{"formula": "ZrSiN2", "sg": "P4/mmm", "xc": "PET-MAD-S 1.6 (machine-learned potential)", "bulk modulus [GPa]": 199}
{"formula": "In4As3N", "sg": "P-43m", "xc": "MACE-MPA-0 (machine-learned potential)", "bulk modulus [GPa]": 60}
{"formula": "SnCuO2", "sg": "Pm", "xc": "MACE-MPA-0 (machine-learned potential)", "bulk modulus [GPa]": 79}
{"formula": "YScMn2O6", "sg": "P-3m1", "xc": "MACE-MPA-0 (machine-learned potential)", "remark": "not the ground state", "bulk modulus [GPa]": 156}
{"formula": "TiSiO4", "sg": "Cmmm", "xc": "DFT (PBEsol)", "bulk modulus [GPa]": 256}
{"formula": "FeCoPdRh", "sg": "Pmmm", "xc": "PET-OMat-S (machine-learned potential)", "bulk modulus [GPa]": 148}
{"formula": "ordered Ta0.5Nb0.5C", "sg": "P4/mmm", "xc": "PET-MAD-S 1.6 (machine-learned potential)", "bulk modulus [GPa]": 235}
{"formula": "W3SnC", "sg": "Pm-3m", "xc": "SevenNet-l3i5 (machine-learned potential)", "bulk modulus [GPa]": 229}
{"formula": "W2TaSi6", "sg": "C2/m", "xc": "PET-OMat-S (machine-learned potential)", "bulk modulus [GPa]": 202}
{"formula": "In5AlP6", "sg": "P-4m2", "xc": "PET-OMAD-S (machine-learned potential)", "bulk modulus [GPa]": 67}
{"formula": "ordered Zr0.25Hf0.75O2", "sg": "P2/m", "xc": "DFT (PBE)", "bulk modulus [GPa]": 204}
{"formula": "Ti2ScBiO6", "sg": "R3", "xc": "SevenNet-0 (machine-learned potential)", "remark": "doubtful: it relaxed to a cell whose proportions differ from the given one's by over 8%", "bulk modulus [GPa]": 138}